## CoPt3Ni2 (space group Cmmm, No. 65)
WC results
density of states within about 0.4 eV of the Fermi level: 1.315 states/eV per atom
spin polarisation near the Fermi level: -39.78 %
largest spin moment on one atom: 1.883 μB

## RbGaF3 (space group P1), neutral Cu interstitial, 30-atom cell
LC-ωPBE results
calculated gap between filled and empty levels: 6.700 eV
net spin moment of the cell: 1 μB
largest spin moment on one atom: 0.142 μB

## tricopper silicide(0001) surface (space group P6_3/mmc, No. 194), d_slab = 8.1 Å
PBEsol+D3(BJ)-ATM results
surface energy: 1.98 J/m²

## WMoCr (space group P3m1, No. 156), neutral chromium monovacancy (V_Cr) (next to 3 Cr, 5 Mo and 6 W), 36-atom supercell
optB88-vdW results
density of states within about 0.4 eV of the Fermi level: 0.658 states/eV per atom